DFT results

1. Mo1 Se4 Ta1 (P-3m1, trigonal): rev-vdW-DF2 (remark: doubtful: the average over energy may be far from the value at the Fermi level itself, and can even change the other way) density of states N(E) averaged over approximately E$_{F}$ ± 0.4 eV 0.355 states/eV per atom